PbSc2Te4 [R-3m, rhombohedral]; HSE06+D3; magnetic moment 0.00 μB/atom
MgNi3Cu2 [R3m, rhombohedral]; r²SCAN (remark: the magnetic order is undecided); magnetic moment 0.10 μB/atom
LiZrTiTaC2S2 [R-3m, rhombohedral]; r²SCAN; magnetic moment 0.00 μB/atom
ZnBeSi2N4 [I-4, tetragonal]; HSE; magnetic moment 0.00 μB/atom
NaMg15Hf15MoB64 [P6/mmm, hexagonal]; GGA-PBEsol; magnetic moment 0.00 μB/atom
alpha2-Au3Zn; r²SCAN; magnetic moment 0.00 μB/atom
Zr4Co2C [Fd-3m, cubic]; r²SCAN; magnetic moment 0.00 μB/atom
TaSbO5 [P2/c, monoclinic]; HSE; magnetic moment 0.00 μB/atom
CsSr2GdSn12O16 [P3, trigonal]; r²SCAN (remark: the magnetic order is undecided); magnetic moment 0.22 μB/atom
Hg3ZnS4 [P-43m]; r2SCAN+rVV10; magnetic moment 0.00 μB/atom
In2Ti2Nb2N3 [R-3m, rhombohedral]; r²SCAN; magnetic moment 0.00 μB/atom
Rh2Ir2Si3Sb [P21/c]; r²SCAN; magnetic moment 0.00 μB/atom
ThZrAs2 [R-3m, rhombohedral]; r²SCAN; magnetic moment 0.00 μB/atom
Cr2HfO8 [Cmcm]; r2SCAN+rVV10; magnetic moment 0.00 μB/atom
VMo [Pm-3m]; r²SCAN; magnetic moment 0.00 μB/atom
CsGaTe2 [C2/c, monoclinic]; r2SCAN+rVV10; magnetic moment 0.00 μB/atom
InAlTeO6 [P-31c]; r2SCAN+rVV10; magnetic moment 0.00 μB/atom
Fe3Pt5Si [P4/mmm]; r²SCAN; magnetic moment 1.20 μB/atom
BiTa8V7O40 [Cm]; r2SCANh; magnetic moment 0.00 μB/atom
K5LiIn2NHS5 [P-1, triclinic]; r2SCAN+rVV10; magnetic moment 0.00 μB/atom
ZnTi2O4 [P4_12_12, tetragonal]; r²SCAN; magnetic moment 0.00 μB/atom
Ca2PdAu [P4/mmm, tetragonal]; r²SCAN; magnetic moment 0.00 μB/atom
YBe3 [R-3m, rhombohedral]; r²SCAN; magnetic moment 0.00 μB/atom
Cs2Cu3O4 [C2/m, monoclinic]; r2SCAN+U+rVV10 (remark: the magnetic order is undecided); magnetic moment 0.11 μB/atom